DFT results

1. bare Cu(111) surface relative to amorphous SiO2 with 4.1 OH nm⁻², initial uptake of pentakis(dimethylamido)tantalum after the inhibitor bis(dimethylamino)dimethylsilane (100 Pa; a layer with a one-molecule gap in each cell wherever it stays), gas-phase precursor at a pressure of 10 Pa: transition-state theory on optB88-vdW//r²SCAN+rVV10 (no better than guessing on published processes) (remark: r2SCAN+rVV10 missed its lab check on sticking probabilities; first steps on ideal surfaces, not a film's selectivity; one patch of a glass that a learned potential made; the slab has a lower form; this approach missed its lab check on selectivity; uptake on Cu(111) may be too high; uptake on SiO2 may be too high) decadic logarithm of the uptake rate ratio r(Cu(111))/r(SiO2) at 150 °C 0.0, decadic logarithm of the uptake rate ratio r(Cu(111))/r(SiO2) at 250 °C -0.1, decadic logarithm of the uptake rate ratio r(Cu(111))/r(SiO2) at 350 °C -0.4